Calculated properties

We ran GGA-PBEsol on MgCuO2 in Cmme and found that its density of states within about 0.4 eV of the Fermi energy is 0.269 states/eV per atom. When Ta$_5$Cu in No. 2 is calculated with AM05, the density of states within about 0.4 eV of the Fermi energy is 0.865 states/eV per atom. We ran r²SCAN on CGe$_3$ in No. 59 and found that its density of states within about 0.4 eV of the Fermi energy is 0.050 states/eV per atom. When Mn3FeB3C in Pm is calculated with r2SCAN+rVV10, the density of states within about 0.4 eV of the Fermi energy is 0.371 states/eV per atom, the spin polarisation of the electronic states near the Fermi level is 5.18 % and the largest atomic spin magnetic moment is 2.723 μ_B.